First-principles data

GGA-PBE predicts that ordered Mg0.375Zn0.625O (Pm) (-1% biaxial strain in the (001) plane) has a calculated E_g (direct) of 1.514 eV.